First-principles data

According to PBE+D3(BJ), the (100) surface plane of β-Ga2O3 (5.9 Å thick) (remark: doubtful: it includes the strain energy of another functional's geometry) has a surface energy per unit area of 0.74 J m⁻².
According to PET-OMAD-S (machine-learned potential), the (11-20) surface plane of CdZnSe2 in P3m1, No. 156 (4.2 Å thick) has a surface energy per unit area of 0.27 J m⁻².
According to DFT (PBE), the (100) surface plane of CdSnO3 in C2/m, No. 12 (11.6 Å thick) has a surface energy per unit area of 0.71 J m⁻².
According to DFT (LDA), the (110) surface plane of GeSiO4 in I41md, No. 109 (6.5 Å thick) (remark: doubtful: it includes the strain energy of another functional's geometry) has a surface energy per unit area of 1.42 J m⁻².
At the optB86b-vdW level, the (11-20) surface plane of theta-TaN in P-6m2, No. 187 (4.4 Å thick) (remark: doubtful: it includes the strain energy of another functional's geometry) shows a surface energy per unit area of 3.65 J m⁻².
According to SevenNet-l3i5 (machine-learned potential), the (110) surface of B2 ScCu in Pm-3m (9.2 Å film) has a surface energy per unit area of 0.89 J m⁻².
At the PBE+SOC level, the (001) surface plane of Pt in Fm-3m, No. 225 (7.9 Å thick) (remark: doubtful: it includes the strain energy of another functional's geometry) shows a surface energy per unit area of 1.82 J m⁻². Measurements on Pt (Fm-3m) find a mean surface energy of 2.28 J/m² (polycrystal).
At the DFT (r2SCAN) level, the (110) surface plane of MnFePtCo in P4mm, No. 99 (4.1 Å thick) (remark: doubtful: it includes the strain energy of another functional's geometry) shows a surface energy per unit area of 2.02 J m⁻².
According to r²SCAN+D4, the (11-20) surface plane of CuPt-ordered InGaSb2 in R3m, No. 160 (4.5 Å thick) (remark: doubtful: it includes the strain energy of another functional's geometry) has a surface energy per unit area of 0.47 J m⁻².
At the DFT (r2SCAN) level, the (001) surface plane of PtCu4 in Immm, No. 71 (19.7 Å thick) (remark: doubtful: it includes the strain energy of another functional's geometry) shows a surface energy per unit area of 1.91 J m⁻².
At the PBE+D3 level, the (001) surface of MgO in Fm-3m (6.4 Å film) shows a surface energy per unit area of 1.28 J m⁻². As measured, the (001) surface of MgO (Fm-3m) has a surface energy of 1.15 J/m² (single crystal, (001) face, 298 K, in air, cleavage).
According to DFT (PBEsol), the (001) surface plane of KH in Fm-3m, No. 225 (22.4 Å thick) has a surface energy per unit area of 0.15 J m⁻².